Calculated properties

the second intermediate in the aqueous cleavage of the Ta-N bond of TaO(OH)2-NHTaO(OH)2 (a cluster model of the oxidised surface of a nitride of Ta) by H3PO4 (3 further explicit waters, etchant at 1 mol/L, a path on which the metal first binds the new group; at this point: with the bond whole and a new group other than water on the metal) was studied in ωB97M-V/SMD//B3LYP-D4, where its Wiberg bond order between the central Ta and the leaving N equals 0.43, its q_IAO(central Ta) equals 1.98 e and its net atomic charge of the leaving N from IAO population analysis equals -0.97 e.